Computed values

## Be35RhO36 [P3m1, no. 156]
DFT-r2SCAN results
formation enthalpy: -2.85 eV per atom

## Rh2ZnSi [Fm-3m]
DFT-r2SCAN results
total magnetic moment per atom: 0.00 μ_B/atom

## (110)-oriented Sc3SnC surface [Pm-3m, no. 221]
r2SCAN+rVV10 results
surface formation energy: 1.96 J m⁻²

## (201)-oriented W3B2 surface [P4/mbm, no. 127]
the study of adsorption in BEEF-vdW (on RPBE's structures) results
BEEF-vdW ensemble spread of the H* binding energy: 0.07 eV

## Nb2S3 [P2_1/m, no. 11]
r2SCAN+rVV10 results
atomic volume: 17.9 Å3/atom

## Ta4W2Mo3 [P-3m1], (01-12) surface
DFT-r2SCAN results
electron work function: 4.43 eV

## (10-12)-oriented CaCd7O8 surface [P-6m2, no. 187]
DFT-r2SCAN results
surface formation energy: 0.89 J m⁻²

## LiCaSb [F-43m, no. 216]
the study of doping limits (r2SCAN, against HSE06's band edges) results
VBM-referenced Fermi energy at the hole-doping limit: 0.44 eV
n-type dopability limit below the conduction-band minimum (CBM): 1.31 eV
lower of the n-type and p-type doping limits: 0.44 eV

## (10-10)-oriented niobium indium carbide MAX phase surface
DFT-r2SCAN results
surface formation energy: 1.82 J m⁻²

## Sc5Ru4Au [P4/mmm]
DFT-PBEsol results
total magnetic moment per atom: 0.00 μ_B/atom

## Cd5Se4S [P3m1, no. 156], antimony substituting for sulfur
the study of a defect (r2SCAN+rVV10, along one configuration coordinate) results
full width at half maximum of the defect emission at 300 K: 0.31 eV
Huang-Rhys factor of the defect: 14.7

## (11-1)-oriented In8Cr(PF6)7F6 surface [P1, no. 1]
DFT-r2SCAN results
surface formation energy: 0.03 J m⁻²

## Sr2SeBr2 [P-3m1, no. 164], hafnium substituting for strontium
the study of a defect in HSE06 (with r2SCAN+rVV10's lattice and size correction) results
depth of the defect donor level from the conduction band edge (HSE06 hybrid functional): 0.95 eV
HSE06 defect acceptor level above the VBM: 4.09 eV
HSE06 depth of the defect's deepest level from the nearer band edge: 1.83 eV

## Sr2Sc2(B2O5)(BO3)2 [P-1, no. 2]
r2SCAN+U ΔSCF, scaled to measurement results
estimated lowest 4f→5d absorption energy of Ce³⁺: 3.90 eV

## Sc2GeSe4 [Fd-3m], Sb on Se's site
the study of a defect (r2SCAN+rVV10, against HSE06's band edges) results
E_form (mid-gap Fermi level, growth conditions favoring the defect): 1.32 eV

## CaCuP [P6_3/mmc, no. 194]
r2SCAN+rVV10 results
G-modulus: 59 GPa
elastic modulus (E): 143 GPa